First-principles data

## monoclinic HfO2(010) between Pt(111) electrodes, Pt atom (bonded to 9 Pt at 2.69 to 3.02 Å and 2 Hf at 3.13 to 3.29 Å; 0.3 Å outside the electrode's outer plane) in a stack
r2SCAN ΔSCF results
remark: atoms' shifts narrowly missed their lab check; one small model of the interface
EB(Pt 4f) − mean EB(Pt 4f, electrode interior): -0.15 eV